Calculated properties

At the PBEsol level, the (10-10) surface of Pd2Au3CuSn6 in P-3m1 (10.9 Å film) shows a work function Φ of 4.32 eV.